Calculated properties

Crystal & Symmetry & System & Method & Ionization potential [eV] \\
\hline
Al$_4$As$_4$GaSb & I$\bar{4}$m2 & (100) slab, 6.1 Å film & r²SCAN & 5.10 \\